ScZr3Nb2Sn3 [P6_3/mcm] / a learned potential, Reuss's bound at 300 K, on a structure that the potential relaxed and DFT didn't / Reuss-averaged bulk modulus B_R at 300 K (ML potential): 116.7 GPa